Calculated properties

a collision-limit estimate on PBE0-D3(BJ) predicts that the gas-phase reaction V(NtBu)Br3 → V(NtBu)Br2 + Br (remark: not checked against measurements) has an upper-bound log10 k(p→∞) at 200 °C, with k in s⁻¹ of -11.6, an upper-bound log10 k(p→∞) at 300 °C, with k in s⁻¹ of -6.3 and an upper-bound log10 k(p→∞) at 400 °C, with k in s⁻¹ of -2.7.

PBEsol + non-self-consistent spin-orbit coupling predicts that a free-standing 2.94 nm thick (100) film of cubic platinum (Pt) [No. 225] (number of atomic layers: 15, T: 300 K, transport axis: [001]) (remark: not checked against measurements) has a ballistic Landauer conductance per unit width at μ − EF = -0.2 eV of 57.4 G₀/nm, a ballistic Landauer conductance per unit width at μ − EF = -0.1 eV of 56.8 G₀/nm, a ballistic Landauer conductance per unit width at μ − EF = +0.1 eV of 44.6 G₀/nm and a ballistic Landauer conductance per unit width at μ − EF = +0.2 eV of 42.1 G₀/nm.

r2SCAN gives Cu_Al at the Σ5 (310)[001] STGB of CsCl-type NiAl (A = 0.78 nm² per solute) (remark: not checked against measurements; the host has moments that may be an artifact) a ΔW_sep per solute atom (Rice-Wang), as-cleaved solute site, negative for embrittlement of 0.57 eV, a segregation-induced change in ideal work of fracture per unit area, solute staying at its as-cleaved site of 0.12 J/m2 and an as-cleaved fracture-surface segregation energy relative to substitutional solute in bulk NiAl (negative = attractive) of 0.05 eV.

optB88-vdW//rev-vdW-DF2 predicts that the reaction TaBr5* + AlH3* → AlH3Br* + TaBr4* on Al-terminated Al3Ta(110) (remark: the same calculation in rev-vdW-DF2 missed its lab check) has a reaction barrier referenced to the separately adsorbed reactants of 0.90 eV.

RPBE//r²SCAN+rVV10 predicts that the ligand transfer F* + AlCl(CH3)2 → Cl* + AlF(CH3)2, which hands Cl to a top Ga atom (originally bonded to 3 F and 2 O; already with 2 Cl in place of as many F) on fluorinated β-Ga2O3 (010) surface with an F coverage of 11.6 nm⁻² (1.37 nm² supercell) (remark: r2SCAN+rVV10 missed its lab check on barriers; a higher saddle may lie on the way; other bonds change too; the surface is metastable, as it has a lower form) has a reverse barrier from the adsorbed products of 0.48 eV.

HSE06 gives interstitial silicon near the interface of SiO2 on Si3N4 (6.6 Å into the amorphous Si3N4 from interface 2, bonded to 4 N at charge +4, bonded to 1 H + 2 N + 1 Si at charge -2) (remark: one site in one model; the defect moves or rebonds away from this site) a M_tot (spin) for charge state +3 of 1 Bohr magnetons, a closest-neighbor bond length of the Si atom, to N, charge state +3 of 1.711 Å, an IAO partial charge on Si (charge state +3) of 1.19 e and a max. Hirshfeld spin per atom (Si, q = +3) of 0.45 Bohr magnetons.

RPBE on rescaled PBEsol geometries predicts that a (301) slab of cubic ruthenium monoaluminide (RuAl) [No. 221] (unreconstructed, vicinal to Al-ended (100), lowest-energy edge termination in PBEsol at midway chemical potentials, whose least coordinated atom is Al with 6 neighbours, with 0.5 more Al atoms per period than the crystal and its terraces would have) (remark: not checked against measurements) has an electron work function of 3.71 eV.

PBE0-D3(BJ)/SMD//B3LYP-D4 with no outer waters predicts that the aqueous conversion of [Y(H2PO4)(H2O)7]²⁺ (square antiprismatic, singlet, ligand bound by 1 phosphoryl O, protonated at phosphoryl O ×2) to [Y(H2PO4)(H2O)8]²⁺ (tricapped trigonal prismatic, singlet, ligand bound by 1 phosphoryl O, protonated at phosphoryl O ×2) (balanced by liquid water; ligand, in any protonation state: phosphate) (remark: not checked against measurements) has a ΔG⦵ at 25 °C of 16.9 kJ mol⁻¹.